Q: What does r2SCANh give for Cu16Zn8Sn7SiS32 (Cm, no. 8)?
A: The calculated electronic band gap is 1.26 eV.

Q: What does r2SCAN give for SrSnS3 (Pnma, no. 62)?
A: The ρ is 4.37 g/cm³, the formation energy with respect to competing phases is 4 meV per atom and the cohesive energy per atom is 4.06 eV per atom.

Task: estimate the HSE06 result for GeSeS (P21/c, no. 14).
Answer: calculated electronic band gap 2.85 eV

Task: estimate the r2SCAN+rVV10 result for MoO2(NO3)2 (P21/c).
Answer: formation energy per atom -0.90 eV per atom

Q: What does r2SCAN+rVV10 give for Mn2GeC (P63/mmc, no. 194)?
A: The E_surf for the lowest-energy termination of the most easily formed face is 1.68 J/m² and the work function of the most stable termination of the lowest-energy surface is 4.33 eV.

Task: estimate the HSE06, as a correction to r2SCAN+rVV10 result for the (001) surface of Ba2CdSe3 (Pnma) (remark: from the mean of two faces 1.1 eV apart).
Answer: ionisation energy calculated with HSE06 5.24 eV and HSE06 electron affinity 2.66 eV

Task: estimate the r2SCAN+rVV10 result for Co2Ir (Cm).
Answer: shear modulus G 126 GPa and Young's modulus 327 GPa

Task: estimate the r2SCAN result for the (100) surface of half-Heusler ZrCoSb (F-43m) (no spin).
Answer: E_surf 2.02 J/m²

Q: What does r2SCAN+rVV10 give for CaB12 (calcium dodecaboride) (Fm-3m, no. 225)?
A: The shear modulus G is 197 GPa and the Young's modulus is 450 GPa.

Q: What does r2SCAN+rVV10 give for Y6GeS4 (Cmcm, no. 63)?
A: The ρ is 4.91 g/cm³, the formation energy with respect to competing phases is 21 meV per atom, the cohesive energy per atom is 5.76 eV per atom and the DOS at the Fermi level is 0.45 per eV per atom.

Task: estimate the r2SCAN+rVV10 result for Na3ZnF6 (P21/c, no. 14).
Answer: ρ 3.44 g/cm³, formation energy with respect to competing phases -1 meV per atom and cohesive energy per atom 3.65 eV per atom

Task: estimate the PBEsol result for the (100) surface of Cu3As (I-43d).
Answer: E_surf 1.03 J/m²

Q: What does r2SCAN give for a (112)-oriented Ag4Al3 surface (Immm, no. 71)?
A: The E_surf is 0.90 J/m².

Task: estimate the r2SCAN+U result for CaNiO2 (R-3m, no. 166).
Answer: formation energy per atom -2.21 eV per atom

Q: What does r2SCAN give for Bi7WSi8O28 (P1, no. 1)?
A: The shear modulus G is 46 GPa and the Young's modulus is 119 GPa.

Task: estimate the HSE06 result for Mg5CdS6 (C2/m, no. 12).
Answer: calculated direct gap Eg^dir 3.07 eV